Crystal	Space group	System	Theory	Remark	Result
MgMnCo2	P4/mmm	-1.5% biaxial strain parallel to (001)	PET-OMat-S (machine-learned potential)	-	volume per atom 12 Å³/atom
BaSnAs	P2_1/m	-	DFT-LDA	-	volume per atom 31 Å³/atom
Pt2NiAl3	R3m	-	SevenNet-l3i5 (machine-learned potential)	without LO-TO splitting	top zone-centre optical mode 294 1/cm
BaSrLa2Au4Sn4	C2/m	-	GGA-PBEsol	-	bulk elastic modulus 56 GPa